tetragonal AlGaAs₂(100) [zincblende (110)]/β-SiB₃(110) by r2SCAN+rVV10 => separation work 1.82 J/m^2, shortest nearest-neighbour distance across the interface 2.06 Å, interface dipole (ID) 0.497 eV
cubic LaH₂(111)/B1 HoS(100) by r2SCAN+rVV10 => separation work 0.977 J/m^2, shortest nearest-neighbour distance across the interface 2.22 Å, contact potential 0.181 eV
cubic GaAs(110)/cubic SiC₂N₄(110) by r2SCAN+rVV10 => separation work 0.238 J/m^2, shortest nearest-neighbour distance across the interface 2.54 Å, interface dipole (ID) 0.680 eV
cubic YH₂(111)/hexagonal WC(101̄1), coincidence cell 3 by r2SCAN+rVV10 => separation work 2.49 J/m^2, shortest nearest-neighbour distance across the interface 1.86 Å, contact potential -1.38 eV
cubic BaSnO₃(100)/cubic CaO(100) by r2SCAN+rVV10 => separation work 1.45 J/m^2, shortest nearest-neighbour distance across the interface 2.09 Å, interface dipole (ID) 1.24 eV
Pm-3m KHgF3(100) on Fm-3m CsH(100) by r2SCAN+rVV10 => separation work 2.06 J/m^2, shortest nearest-neighbour distance across the interface 1.69 Å, interface dipole (ID) 2.82 eV
I41/amd WB(001) on F-43m InSb(110) by r2SCAN+rVV10 (remark: this method failed a lab check: work of separation) => separation work 1.32 J/m^2
Immm Na2PtO2(011) on P21/m TiS3(10-1) by r2SCAN+rVV10 => separation work 0.546 J/m^2, shortest nearest-neighbour distance across the interface 2.77 Å, interface dipole (ID) -2.53 eV
monoclinic As₂Se₃(010)/monoclinic TiS₃(001) by r2SCAN+rVV10 => separation work 0.297 J/m^2, shortest nearest-neighbour distance across the interface 3.35 Å, interface dipole (ID) -0.0202 eV
tetragonal V₃B₂(100)/tetragonal HgCdTe₂(001) [zincblende (100)] by r2SCAN+rVV10 (remark: this method failed a lab check: work of separation) => separation work 2.10 J/m^2
cubic CsCl(110)/cubic MgAl₂O₄(110) by r2SCAN+rVV10 => separation work 0.566 J/m^2, shortest nearest-neighbour distance across the interface 2.39 Å, interface dipole (ID) -1.56 eV
tetragonal KN₃(001)/monoclinic Li₃TaO₄(001) by r2SCAN+rVV10 => separation work 0.478 J/m^2, shortest nearest-neighbour distance across the interface 2.35 Å, interface dipole (ID) -0.634 eV
cubic Rb₂TeCl₆(110)/cubic GaAs(110) by r2SCAN+rVV10 => separation work 0.602 J/m^2, shortest nearest-neighbour distance across the interface 2.27 Å, interface dipole (ID) -0.683 eV
1:2 ordered perovskite Ba₃MgNb₂O₉(011̄1)/P-AuBr(001) by r2SCAN+rVV10 => separation work 0.392 J/m^2, shortest nearest-neighbour distance across the interface 2.60 Å, interface dipole (ID) -1.33 eV
cubic CoAl(110)/monoclinic Al₂O₃(100) by r2SCAN+rVV10 (remark: this method failed a lab check: work of separation) => separation work 0.487 J/m^2
body-centered cubic Li(100)/cubic YbHg(110) by r2SCAN+rVV10 => separation work 1.16 J/m^2, shortest nearest-neighbour distance across the interface 2.74 Å, contact potential -0.439 eV
cubic MgAl₂O₄(111)/trigonal MgAl₂C₂(0001) by r2SCAN+rVV10 => separation work 2.02 J/m^2, shortest nearest-neighbour distance across the interface 1.91 Å, interface dipole (ID) -2.54 eV
matlockite-type CaHBr(001)/orthorhombic Zn₂SnO₄(001) [spinel (100)] by r2SCAN+rVV10 => separation work 0.368 J/m^2, shortest nearest-neighbour distance across the interface 2.63 Å, interface dipole (ID) -0.595 eV
body-centered cubic Mo(110)/cubic ScS(100) by r2SCAN+rVV10 => separation work 2.36 J/m^2, shortest nearest-neighbour distance across the interface 2.59 Å, contact potential 2.06 eV
cubic Si(100)/orthorhombic InPO₄(011) by r2SCAN+rVV10 => separation work 1.98 J/m^2, shortest nearest-neighbour distance across the interface 1.68 Å, interface dipole (ID) -1.16 eV
I4/mmm In(101) on P63/mmc MnBi(10-10) by r2SCAN+rVV10 => separation work 0.968 J/m^2, shortest nearest-neighbour distance across the interface 2.87 Å, contact potential -0.438 eV
B2 NdHg(111)/trirutile ZnSb₂O₆(101) by r2SCAN+rVV10 (remark: this method failed a lab check: work of separation) => separation work 4.20 J/m^2
P4/mbm Nb3B2(100) on Pm-3m LaMg(110), fit 4 by r2SCAN+rVV10 => separation work 2.91 J/m^2, shortest nearest-neighbour distance across the interface 2.52 Å, contact potential 0.586 eV
Im-3m Li(100) on P213 CoSi(100) by r2SCAN+rVV10 => separation work 2.13 J/m^2, shortest nearest-neighbour distance across the interface 2.37 Å, contact potential -1.55 eV
monoclinic Te₂O₅(100)/rhombohedral Al₂O₃(011̄2), coincidence cell 4 by r2SCAN+rVV10 => separation work 1.60 J/m^2, shortest nearest-neighbour distance across the interface 1.78 Å, interface dipole (ID) 1.77 eV
Ibam SiSe2(110) on Pna21 CdP2(100), fit 2 by r2SCAN+rVV10 => separation work 0.284 J/m^2, shortest nearest-neighbour distance across the interface 2.85 Å, interface dipole (ID) -0.368 eV
P-6m2 NbN(10-12) on P-4m2 HgCdTe2(001) [zincblende (100)], fit 2 by r2SCAN+rVV10 (remark: this method failed a lab check: work of separation) => separation work 2.12 J/m^2
cubic ZnGa₂O₄(111)/hexagonal InN(101̄0), coincidence cell 2 by r2SCAN+rVV10 => separation work 2.29 J/m^2, shortest nearest-neighbour distance across the interface 1.81 Å, interface dipole (ID) -1.34 eV
P-4m2 Ga2AsP(100) [zincblende (110)] on Fddd SrN6(001) by r2SCAN+rVV10 => separation work 0.601 J/m^2, shortest nearest-neighbour distance across the interface 2.06 Å, interface dipole (ID) 0.358 eV
LaScO₃(100) with a Mg(0001) overlayer by r2SCAN+rVV10 (remark: this method failed a lab check: a work of adhesion's change between two substrates) => ideal work of separation (W_sep) 1.00 J/m^2, adhesion work (no more than twice the surface energy of the metal) 0.999 J/m^2, Young contact angle θY 59.6 deg
P21/m Ta2Se3(10-1) on P42/nmc HfO2(001), fit 2 by r2SCAN+rVV10 (remark: this method failed a lab check: work of separation) => separation work 0.336 J/m^2
SrHfO₃(001) with a CuPd(110) overlayer by r2SCAN+rVV10 (remark: this method failed a lab check: a work of adhesion's change between two substrates) => ideal work of separation (W_sep) 1.36 J/m^2, adhesion work (no more than twice the surface energy of the metal) 1.36 J/m^2, Young contact angle θY 108 deg